Task: estimate the r2SCAN+U result for rhombohedral Ba₂La₂CoTe₂O₁₂ in R-3 (absolute temperature 600 K).
Answer: κL,a 1.6 W/m-K, lattice thermal conductivity along [010] 1.6 W/m-K and lattice thermal conductivity along the c axis 1.3 W/m-K

Q: What does DFT (r2SCAN) give for CaLaGaO4 in Pnma?
A: The root-mean-square displacement of calcium atoms along a at 298 K is 0.086 Å, the b-axis RMS displacement of Ca at 298 K is 0.076 Å, the rms thermal displacement of Ca atoms parallel to c at 298 K is 0.079 Å, the root-mean-square displacement of lanthanum atoms along a at 298 K is 0.070 Å, the b-axis RMS displacement of La at 298 K is 0.073 Å and the rms thermal displacement of La atoms parallel to c at 298 K is 0.078 Å.

Task: estimate the r2SCAN+rVV10 result for trigonal Cd₃Te₂S in P3m1 (absolute temperature 300 K).
Answer: intragrain lattice thermal conductivity along a for a grain size of 100 nm 1.9 W/m-K, lattice contribution to the thermal conductivity along b within one grain of size 100 nm 1.9 W/m-K and κL along c in a single 100 nm grain 1.4 W/m-K

Task: estimate the r2SCAN + SOC result for monoclinic InF₂ in C2/c.
Answer: intrinsic carrier concentration at 900 K 1.9e+16 per cm³

Task: estimate the r2SCAN+rVV10 result for I-AuBr in I41/amd (remark: has imaginary modes; without LO-TO splitting).
Answer: highest Γ-point phonon frequency 241 cm-1

Q: What does r2SCAN+rVV10 give for Ba2CaGa2P4 in C2/m (at 600 K)?
A: The κ-weighted median phonon group velocity for transport along the least conductive direction is 1.7 km s⁻¹ and the median τ of heat-carrying phonons along the direction of lowest κ is 7.1 ps.

Task: estimate the DFT (r2SCAN) result for tetragonal ZnInAlS₄ in I-4.
Answer: strongest IR peak position 446 cm-1, highest infrared intensity among the vibrational modes 679 km/mol, sum of infrared (IR) band intensities 2491 km/mol and frequency of the highest polar LO mode 475 cm-1

Q: What does DFT (r2SCAN) give for Sr2LaCu2GaO7 in Ima2 (remark: without LO-TO splitting)?
A: The highest Γ-point phonon frequency is 684 cm-1.

Q: What does r2SCAN+rVV10 give for orthorhombic BaLa₂Se₄ in Pnma?
A: The 1D u_rms(Ba) at 298 K is 0.103 Å, the 1D u_rms(La) at 298 K is 0.095 Å and the 1D u_rms(Se) at 298 K is 0.101 Å.

Task: estimate the DFT (r2SCAN) result for Ag3SnP7 in P21/m.
Answer: frequency of the highest polar LO mode 466 cm-1

Q: What does r2SCAN+rVV10 give for orthorhombic CsErCdTe₃ in Cmcm (absolute temperature 300 K)?
A: The κ_lat is 1.1 W/m-K, the lattice thermal conductivity without isotope scattering is 1.1 W/m-K, the polycrystalline lattice thermal conductivity (100 nm grain size) is 0.88 W/m-K, the thermal diffusivity α (lattice only) is 0.98 mm²/s, the CV is 1.12 MJ/(m³ K) and the heat-capacity-weighted anharmonic phonon linewidth as a percentage of frequency is 2.1.

Q: What does r2SCAN+rVV10 give for trigonal PbThI₆ in P-31c (absolute temperature 300 K)?
A: The κ_lat is 0.35 W/m-K, the lattice thermal conductivity without isotope scattering is 0.35 W/m-K, the polycrystalline lattice thermal conductivity (100 nm grain size) is 0.32 W/m-K, the thermal diffusivity α (lattice only) is 0.38 mm²/s, the CV is 0.92 MJ/(m³ K) and the heat-capacity-weighted anharmonic phonon linewidth as a percentage of frequency is 6.1.

Task: estimate the DFT (r2SCAN) result for tetragonal UCoGa₅ in P4/mmm (remark: without LO-TO splitting).
Answer: highest Γ-point phonon frequency 254 cm-1

Q: What does HSE06 + SOC give for p-type conduction in monoclinic CdZn₂O₃ in Cc?
A: The thermopower S with 1e+18 carriers/cm³ at 900 K is 806 μV/K, the thermopower S with 1e+19 carriers/cm³ at 900 K is 608 μV/K, the thermopower S with 1e+20 carriers/cm³ at 900 K is 410 μV/K and the thermopower S with 1e+21 carriers/cm³ at 900 K is 217 μV/K.

Task: estimate the PBEsol+U result for orthorhombic LiEuPSe₄ in Ama2.
Answer: elastic constant C44 13.4 GPa, elastic constant C55 16.5 GPa and elastic constant C66 15.4 GPa

Task: estimate the HSE06 + SOC result for p-type conduction in triclinic Mg(H₂PO₄)₂·4H₂O in P-1 (remark: The holes are so heavy that they may hop rather than move in bands, which the calculation assumes).
Answer: maximum S²σ/τ at 300 K 3.1 ×10¹⁰ W/(m K² s), maximum S²σ/τ at 600 K 2.7 ×10¹⁰ W/(m K² s) and maximum S²σ/τ at 900 K 3.0 ×10¹⁰ W/(m K² s)